DFT results

With r²SCAN on HSE06 geometries, we obtain for the complex formed by a substitutional In impurity at the Hf site and Li in an interstitial position in monoclinic HfO<sub>2</sub> (charge -1, spin 1/2, about C1 symmetry, nucleus: O with 4 Hf at 2.14 to 2.24 Å, 3.84 Å from the atom with the most spin) (remark: this charge is never the stable one) a ¹⁷O quadrupolar coupling constant C<sub>Q</sub> of -0.69 MHz and a spin density integrated over the atom's Voronoi cell of 0.040 electrons.